Calculated properties

We ran HSE06 hybrid DFT on a substitutional phosphorus impurity at the boron site in cubic boron monoarsenide (q = +1, 1 unpaired spin) (remark: rough, as its electronic state depends on the k-points) and found that its distance from P to As (the nearest As) is 2.31 Å, its stretching force constant between P and As (the nearest As) is 10.0 eV/Å², its distance from P to As (the 2nd to 4th nearest As) is 2.31 Å and its stretching force constant between P and As (the 2nd to 4th nearest As) is 6.6 eV/Å².